Computed values

At the HSE06 hybrid DFT level, the (10-11) surface of Rb4CdBr6 (R-3c) (ending in Rb over Br, from the bulk band edges) shows an E_vac − E_VBM of 6.75 eV.

At the r2SCAN+rVV10 level, the (01-1) surface of C7H7NO5U (No. 2) (terminated by H (out of CH) over H, C, half a layer of C, H, C, O, C (out of CH) and HN, from the bulk band edges) shows an E_vac − E_VBM of 6.22 eV.